Crystal  Symmetry  Case  Theory  Remark  Result
ScAgSn  P6_3mc  -  DFT (r2SCAN)  doubtful  c-axis Drude plasma frequency 1.261 eV
BaLaCu2As2  P-3m1  -  DFT-PBEsol  doubtful  c-axis Drude plasma frequency 0.968 eV; ρλ product along [001] 116.2 10⁻¹⁶ Ω m²
CuPtAl2  Cmmm  -  DFT-PBEsol  doubtful: it relaxed to a cell whose proportions differ from the given one's by over 8%  c-axis Drude plasma frequency 7.976 eV; (ρλ)_avg over directions 9.571 10⁻¹⁶ Ω m²; basal-plane ρλ 9.978 10⁻¹⁶ Ω m²; ρλ product along [001] 8.850 10⁻¹⁶ Ω m²; Poisson's ratio (Voigt–Reuss–Hill average) 0.366; longitudinal wave speed c_L in a polycrystal 4.951 km/s
AlB2-type titanium diboride  P6/mmm  -  r²SCAN+D3(BJ)-ATM  doubtful  c-axis Drude plasma frequency 3.531 eV
BaLaAu2As2  P-3m1  at the lattice parameters of BaLaNi2As2  DFT (r2SCAN)  doubtful  c-axis Drude plasma frequency 1.017 eV; ρλ product along [001] 194.6 10⁻¹⁶ Ω m²
TaHfW3  I4mm  at the lattice parameters of TaNbW3  DFT (r2SCAN)  doubtful  c-axis Drude plasma frequency 5.498 eV
CdZr2Au3  P4/mmm  -  DFT (r2SCAN)  doubtful  c-axis Drude plasma frequency 4.053 eV